Calculated properties

When an O atom (neighbours Zn at 2.06 Å (which has 4 O), In at 2.16 Å (5 O), In at 2.21 Å (3 O), In at 2.22 Å (5 O); 3.08 Å from the defect) at an O vacancy holding one H (charge 0; as H on metal; the missing O was bonded to 2 In and 1 Ga; nearest metals Ga at 1.9 Å, In at 2.3 Å, In at 2.4 Å, In at 2.9 Å and Ga at 3.2 Å) in amorphous InGaZnO4 of low density (5.24 g/cm³) is calculated with r2SCAN (remark: not checked against measurements; a learned potential made the glass; this form is never the stable one in HSE06), the ¹⁷O Fermi contact term is -126 MHz, the principal ¹⁷O hyperfine coupling constant of smallest magnitude is -112 MHz, the ¹⁷O hyperfine tensor eigenvalue of second-largest magnitude is -113 MHz and the largest-magnitude principal component of the oxygen-17 hyperfine interaction is -154 MHz.